When AlB₄Mg [No. 71] is calculated with DFT-r2SCAN, the R at λ = 450 nm is 31 %, the R at λ = 550 nm is 51 %, the R at λ = 633 nm is 49 % and the R at λ = 650 nm is 52 %.

When CuNi₃Pt₁₂ [No. 123] is calculated with DFT-r2SCAN, the net magnetic moment μ is 0.00 μB/atom.